Computed values

A surface Ge atom (bonded to 3 Ge, and to O of the adsorbate; 0.6 Å below the adsorbate-free surface's top heavy atom) beside intact adsorbed Si(OEt)4 on p(2×2) asymmetric-dimer reconstruction of clean Ge(100) (surface concentration Γ = 0.78 nm⁻²) was studied in r²SCAN ΔSCF on r²SCAN+rVV10 geometries (remark: its lab check passed, but had no case like this; a 3p hole stands in for the 3d one), where its Ge 3d5/2 BE (vs. E_vac of the adsorbate-free surface, one-point calibration to experiment) equals 34.32 eV, its ΔBE(Ge 3d5/2) vs. the substrate peak equals 0.52 eV, its Ge 3d5/2 initial-state shift vs. the substrate line equals 0.40 eV and its relaxation contribution to the Ge 3d5/2 chemical shift with respect to the substrate peak equals 0.12 eV.